First-principles data

ScV3O4Br4 (Fmm2, orthorhombic) by r2SCAN+D3(BJ)-ATM => E_form -2.3 eV atom⁻¹